DFT results

Q: What does LC-ωPBE-D3(BJ)/SMD//B3LYP-D4 give for Si–O bond cleavage by aqueous F⁻ in the low-k organosilicate cluster model Si(CH3)F2-OSiH3 (1 M etchant, 3 more waters treated explicitly, associative channel) (remark: this method missed its lab check; no saddle was found, so a constrained structure stands in for it)?
A: The ΔG(isolated reactants → transition state 2) for cleavage of the Si–O bond at 25 °C is 85.3 kJ mol⁻¹.

Task: estimate the r²SCAN on HSE06 geometries result for a substitutional Ir impurity at the Hf site in monoclinic HfO2 (charge +2, spin 3/2, about C1 symmetry, nucleus: O with 1 Ir at 1.93 Å and 2 Hf at 2.13 Å, 1.93 Å from the atom with the most spin) (remark: the ground state is unsure).
Answer: ¹⁷O nuclear quadrupole coupling e²Qq/h -5.17 MHz and ∫(ρ↑ − ρ↓) dV over the atom's Voronoi cell 0.140 electrons